Computed values

r2SCAN meta-GGA gives orthorhombic GeO2 (germania) (Pna2_1) (+1% axial strain in the [100] direction) (remark: doubtful: two programs disagree under PBEsol) a mean nearest-neighbor separation of 1.742 Å, a distance from oxygen to the closest atom in its first coordination shell of 1.742 Å and a longest O–neighbour distance in the first coordination sphere of 1.748 Å. r2SCAN meta-GGA predicts that monoclinic ordered SnS0.6Te0.4 (C2/m) (with the lattice vectors of Pb5S3Te2) has a mean nearest-neighbor separation of 2.845 Å and a mean distance between the tin site and the 6 closest atoms of 3.109 Å. r2SCAN meta-GGA gives trigonal ordered AlP0.75Sb0.25 (P3m1) (with the lattice vectors of Ga4P3Sb) a mean nearest-neighbor separation of 2.398 Å and a mean distance between the aluminum site and the 4 closest atoms of 2.440 Å. r2SCAN meta-GGA gives TiTa2W (P4/mmm) (on the lattice of TiTa2Cr) a mean nearest-neighbor separation of 2.739 Å and a mean distance between the tungsten site and the 8 closest atoms of 2.720 Å. DFT (PBEsol) gives monoclinic BaSnHgO2Cl2 (Cm) (with the lattice vectors of SnPbHgO2Cl2) a mean nearest-neighbor separation of 2.404 Å and a mean distance between the barium site and the 3 closest atoms of 2.634 Å. HSE06 hybrid DFT predicts that trigonal SrInGeH (P3m1) (with the lattice vectors of SrInSnH) has a mean nearest-neighbor separation of 2.355 Å and a mean distance between the germanium site and the 3 closest atoms of 2.789 Å. r2SCAN meta-GGA predicts that tetragonal Ga2AlAs3 (I-4m2) (with the lattice vectors of Ga2AlP3) has a mean nearest-neighbor separation of 2.362 Å and a mean distance between the arsenic site and the 4 closest atoms of 2.363 Å. DFT (PBEsol) predicts that MnSbO2I (P21/m) (on the lattice of CdSbO2I) has a mean nearest-neighbor separation of 2.315 Å and a mean distance between the manganese site and the 4 closest atoms of 2.209 Å.